methylated amorphous SiO₂ with 2.8 Si-CH₃/nm² and 1.4 OH/nm² (model of SiOCH), reaction O-H* + Ru(dmpd)2 → O-Ru(dmpd)* + Hdmpd (Ru(dmpd)2 = bis(2,4-dimethylpentadienyl)ruthenium) at a full inhibitor layer of (dimethylamino)trimethylsilane (bound by SiMe3(NMe2) + H* → SiC3H9* + C2H7N; 0.7 per nm²), 1.45 nm² surface unit cell, gas-phase pressure of 10 Pa; transition-state theory on r²SCAN+rVV10 (remark: not checked against measurements; one patch of a glass that a learned potential made; the slab may have a lower form; with estimated vibrations); log10 of the net turnover frequency in s⁻¹ at 150 °C, neglecting competing reactions: -12.5; log10 of the net turnover frequency in s⁻¹ at 250 °C, neglecting competing reactions: -10.4; log10 of the net turnover frequency in s⁻¹ at 350 °C, neglecting competing reactions: -8.9